{"formula": "otherwise H-passivated Si(110) surface", "case": "reaction SiHCl3(g) → SiHCl2* + Cl* (dissociative adsorption) at two bonded surface atoms (bare Si and bare Si), in-plane supercell area 1.25 nm²", "xc": "HSE06-D3(BJ)//r²SCAN+rVV10 with a ωB97M-V cluster correction", "remark": "r2SCAN+rVV10 missed its lab check on barriers", "energy barrier measured from the adsorbed state [eV]": 0.23, "ETS − E(separated reactants) [eV]": -0.27, "reverse activation barrier Ea(rev) [eV]": 2.21, "overall barrier height, largest energy difference between any state and a later, higher one [eV]": 0.23}
{"formula": "Ta substituting for Ni at the Σ5 (310)[001] symmetric tilt grain boundary in CsCl-type NiAl", "case": "one solute atom per 0.78 nm²", "xc": "RPBE", "remark": "not checked against measurements", "Rice-Wang change in work of separation per solute atom, solute left in its as-cleaved position (negative if embrittling) [eV]": 1.48}
{"formula": "4H-SiC(0001), with one H on each top Si atom, after adsorbing 4.1 HF per nm²", "case": "0.98 nm² slab cell", "xc": "rev-vdW-DF2//r²SCAN+rVV10", "remark": "a rebuilt layer, which a real surface needn't reach; on the hexagonally stacked one of this polytype's two terraces; r2SCAN+rVV10 missed its lab check on level shifts", "ΔV_vac relative to the unmodified surface, referenced to the bulk-like potential in the slab interior [eV]": 0.40}
{"formula": "6R-CaSi2", "sg": "R-3m, No. 166", "xc": "DFT (r2SCAN)", "remark": "not checked against measurements", "closed hole pockets, proportion of FS area [%]": 39, "open-sheet share of the Fermi surface area [%]": 61}
{"formula": "clean GaP(001) with the (2×4) mixed-dimer reconstruction", "case": "reaction PH3(g) → PH2* + H* (dissociative adsorption; PH2 goes to the Ga atom and H to the P atom) at the two atoms of one dimer (bare Ga and bare P), in-plane supercell area 2.36 nm²", "xc": "r²SCAN+rVV10", "d(P-Ga) of the new bond, product [Å]": 2.34, "d(H-P) of the new bond, product [Å]": 1.42}
{"formula": "β-N4Si3", "sg": "P63/m, No. 176", "case": "V_Si center, charge -1, spin 1/2, about C1 symmetry, nucleus: N with 3 Si at 1.74 to 1.75 Å, 2.59 Å from the atom with the most spin", "xc": "hybrid DFT (HSE06)", "a_iso(¹⁴N) [MHz]": 11.5, "axial part b of the ¹⁴N hyperfine interaction (A∥ = a_iso + 2b) [MHz]": 5.26, "e²Qq/h (¹⁴N) [MHz]": -1.93, "asymmetry parameter of the electric-field-gradient (EFG) tensor": 0.19, "Voronoi atomic spin population ρ [electrons]": 0.092, "Ns↑ − Ns↓ in the atom's PAW sphere [electrons]": 0.005}
{"formula": "gaseous SiHCl", "case": "name: chlorosilylene", "xc": "PBE0-D3(BJ)//ωB97X-D3(BJ)", "remark": "this method's mean absolute error is over its lab check's limit", "adiabatic EA [eV]": 1.28}
{"formula": "Mo", "sg": "Im-3m, No. 229", "case": "F-O pair (F off-centre on a vacant Mo site and interstitial O), 108-site cell, pair separation 2.87 Å, no common host neighbours, F with 5 and O with 4 Mo neighbours", "xc": "DFT (r2SCAN)", "remark": "not checked against measurements; may include binding to the vacancy beside F; the interaction reaches far, so further shells and periodic images may matter", "pair binding energy (positive when binding is favorable) [eV]": 1.301}
{"formula": "gas-phase ligand-exchange reaction TiCl4 + SiH3N(CH3)2 → Ti(N(CH3)2)Cl3 + SiH3Cl", "xc": "ωB97X-D3(BJ)", "length of the reacting Ti–Cl bond in the first reactant [Å]": 2.16, "Mayer bond order of the first reactant's reacting titanium–chlorine bond": 1.20, "Ti Hirshfeld charge (first reactant) [e]": 0.42, "internuclear distance of the reacting Si–N bond in the second reactant [Å]": 1.72, "Mayer bond order in reactant 2 of the Si–N bond involved in the reaction": 1.11, "Hirshfeld charge at the Si center of the second reactant [e]": 0.34}
{"formula": "non-crystalline HfSiO4", "case": "reaction Hf-O + H2 → Hf-H + H-O of one molecule with one Hf-O bond, one representative bond of length 2.07 Å between the attacked Hf (bound to 6 O) and the departing O (bound to 1 Si and 2 Hf, at 100° and 141° to the bond)", "xc": "PBE0-D3(BJ) on r²SCAN+rVV10 geometries", "remark": "the same calculation in r2SCAN+rVV10 missed its lab check on reaction energies; a learned potential made the glass; other bonds change too; the search is unsure in glasses with a metal; the attacked bond doesn't fully break", "ΔEr with respect to the isolated gas molecule and the empty glass host (exothermic if < 0) [eV]": 1.29}
{"formula": "amorphous In-Ga-Zn oxide (In:Ga:Zn = 4:2:3)", "case": "O atom (bonded to 2 In and 2 Zn; 3.82 Å from the defect) at interstitial H (charge +1; as a hydroxyl; nearest metals Zn at 2.3 Å, Zn at 2.4 Å, In at 2.7 Å, In at 2.8 Å and Ga at 2.9 Å)", "xc": "HSE06 on r²SCAN geometries", "remark": "such values missed their lab check; a learned potential made the glass; the structure isn't a minimum in HSE06; includes a lasting rearrangement of the glass", "C_Q(¹⁷O) [MHz]": 1.58}
{"formula": "single Cs adatom on a free-standing h-BN monolayer containing a single B vacancy", "case": "adsorption site, 71-atom periodic sheet", "xc": "HSE06+rVV10 on r²SCAN+rVV10 geometries", "HOMO energy referenced to vacuum at the atom-bearing face [eV]": -5.35, "LUMO level, with the atom-side vacuum level as zero [eV]": -2.47}